Crystal  Space group  Case  Theory  Remark  Result
AsFeLi  P4/nmm  Cd on the Li site, 1 in 8  PBE  doubtful  mean density of states in a window of roughly ±0.4 eV centred on E<sub>F</sub> 0.612 states/eV per atom; spin polarization near the Fermi level -7.82 %; total spin magnetic moment of the cell 2.823 μ_B; maximum atom-resolved spin moment 1.446 μ_B
ZrTi3B8  P6/mmm  -  PBEsol  -  mean atomic volume 8.8 Å3/atom
AgIn  P-6m2  (11-20) surface, 9.5 Å film  vdW-DF-cx  doubtful: it includes the strain energy of another functional's geometry  specific surface energy 0.73 J/m²
vacancy-ordered double perovskite Rb2SnBr6  Fm-3m  Ba substituting for Rb, 1 in 8  r²SCAN  -  ΔE<sub>sub</sub> -1.84 eV
C<sub>2</sub>N<sub>2</sub>NbTa<sub>7</sub>  Pm  -  LDA  doubtful: it includes the strain energy of another functional's geometry  alloy formation enthalpy from the P21/m parent compounds Nb<sub>4</sub>CN and Ta<sub>4</sub>CN -8.588 meV atom⁻¹
Co<sub>2</sub>Ni<sub>2</sub>Si<sub>5</sub>Zr<sub>3</sub>  Pmm2  Fe on the Co site (next to 6 Si and 2 Zr), 1 in 4  PBE+rVV10L  doubtful: the average over energy may be far from the value at the Fermi level itself, and can even change the other way  mean density of states in a window of roughly ±0.4 eV centred on E<sub>F</sub> 0.404 states/eV per atom
KMgAs  P63mc  (11-20) surface, 8.9 Å film  HSE06@PBE  -  EA 1.88 eV
chalcopyrite As<sub>2</sub>SnZn  -  (1 1 0) surface, 8.3 Å film  optB88-vdW  -  valence band maximum below the vacuum level 4.91 eV
AgAu  R-3m  (11-20) surface, 5.8 Å film  PBE  -  work function φ 4.52 eV
3R-MoS<sub>2</sub>  -  two-dimensional structure, 1 layer  PBEsol  -  computed band gap E<sub>g</sub> 1.79 eV
CsGeI<sub>3</sub>  P4/mbm  -  TPSS  doubtful: it includes the strain energy of another functional's geometry  E<sub>form</sub> -0.94 eV per atom
GaP<sub>6</sub>Sb  R3m  -  LDA  doubtful: it includes the strain energy of another functional's geometry  E<sub>form</sub> -0.02 eV per atom
C<sub>2</sub>Hf<sub>3</sub>N  -  (001) surface slab, about 14 Å thick, with P for the outermost C  LDA (VWN)  -  mean density of states in a window of roughly ±0.2 eV centred on E<sub>F</sub> 0.501 states/eV per atom
Al<sub>4</sub>CaSi<sub>4</sub>Sr  P2/m  In on the Al site (site 2 of 2), 25% In  WC  -  mean density of states in a window of roughly ±0.4 eV centred on E<sub>F</sub> 0.145 states/eV per atom
HLi<sub>4</sub>N  I4<sub>1</sub>/a  (1 1 0) surface, 8.5 Å film  HSE06@PBE  -  computed minimum direct band gap 2.911 eV
BInP<sub>2</sub>  R3m  Pb on the In site, 1 in 7  PBE+D3(BJ)  -  mean density of states in a window of roughly ±0.4 eV centred on E<sub>F</sub> 0.168 states/eV per atom
AuCu<sub>2</sub>Mn<sub>3</sub>Sn<sub>2</sub>  Pm  -  PBE  -  magnetic moment per atom 1.14 μB/atom
Cd<sub>3</sub>MgO<sub>4</sub>  Pm-3m  -  HSE06  doubtful: the step to a band edge, which was taken from another method's bands, may not hold here  computed band gap E<sub>g</sub> 1.20 eV
CGe<sub>3</sub>  C2/m  Sb on the Ge site (4-fold site), 3.33% Sb  r²SCAN  -  lattice parameter along the a axis 7.445 Å; b-axis length 7.359 Å; c-axis length 6.157 Å; mean separation between the doped site and its nearest neighbour (NN) 2.212 Å; relative change in mean atomic volume 1.754 %
AlGeLa  -  (110) surface slab, about 8 Å thick, with Ga for the outermost Al  PBEsol  -  mean NN distance 2.676 Å; thickness between the outermost atoms 6.007 Å; substituent–host nearest-neighbor distance in the film 2.506 Å
O<sub>6</sub>SnSr<sub>2</sub>Ti  P4/mmm  -  PBE  -  E<sub>form</sub> -2.66 eV per atom
BaO<sub>3</sub>Sr<sub>2</sub>  P-3m1  (10-10) surface, 12.8 Å film  PBE  -  EA 1.96 eV
InMg<sub>5</sub>  P-62m  neutral Mg-site vacancy (next to 3 In and 9 Mg), 36-atom cell  PBE  -  average outward movement of the atoms coordinating the defect site -0.035 Å; maximum displacement of a host atom from its unrelaxed position 0.080 Å
SnGeS2  Cm  (010) surface, 7.9 Å film  r2SCAN+rVV10  doubtful: it includes the strain energy of another functional's geometry  specific surface energy 0.25 J/m²
BiSbSeTe<sub>2</sub>  R3m  two-dimensional structure, 1 layer  PBE+D3(BJ)  -  m<sub>h</sub>* (harmonic average over directions) 0.286 m₀
AuGe<sub>2</sub>  Fm-3m  -  PBEsol  -  E<sub>form</sub> 0.05 eV per atom
O<sub>6</sub>RuSr<sub>2</sub>Zr  I4/m  neutral Sr-site vacancy, 30-atom cell  vdW-DF  -  mean density of states in a window of roughly ±0.4 eV centred on E<sub>F</sub> 0.256 states/eV per atom; spin polarization near the Fermi level -24.34 %; total spin magnetic moment of the cell 7.902 μ_B; maximum atom-resolved spin moment 1.668 μ_B
HfNi<sub>3</sub>  P6<sub>3</sub>/mmc  (0001) surface, 10.7 Å film  RPBE  doubtful: it includes the strain energy of another functional's geometry  specific surface energy 2.12 J/m²
1T'-TaTe2  C2/m  neutral Te vacancy (site 1 of 3), 27-atom cell  PBE+D3(BJ)  -  mean density of states in a window of roughly ±0.4 eV centred on E<sub>F</sub> 0.431 states/eV per atom
FeN  -  (110) film, about 9 Å thick, with Al for the outermost Fe  r²SCAN  -  mean density of states in a window of roughly ±0.2 eV centred on E<sub>F</sub> 0.310 states/eV per atom
BiRh<sub>2</sub>SbZr<sub>2</sub>  R3m  (11-20) surface, 4.5 Å film  revPBE  -  computed band gap E<sub>g</sub> 0.33 eV
Al<sub>5</sub>GaN<sub>3</sub>P<sub>3</sub>  Cm  Ge on the Al site (site 1 of 5), 1 in 15  PBE  -  lattice parameter along the a axis 12.78 Å; b-axis length 3.561 Å; c-axis length 8.517 Å; mean dopant–neighbour distance over the 3 closest atoms 2.148 Å; relative change in mean atomic volume 1.461 %